DFT results

With HSE06, as a correction to r2SCAN+rVV10, we obtain for the (0001) surface of K3GaV2O8 (space group P-3m1) (remark: about 0.5 eV more on a face of like energy; the crystal distorts in a learned potential) a HSE06 depth of the valence band maximum below the vacuum level of 6.99 eV and an electron affinity χ of the lowest-energy surface calculated with HSE06 of 2.01 eV.
Calculations on SbO5P (100) (space group C2/c, monoclinic) with HSE06, as a correction to r2SCAN+rVV10 yield a HSE06 depth of the valence band maximum below the vacuum level of 10.44 eV and a depth of the HSE06 conduction band minimum below the vacuum level of 5.54 eV.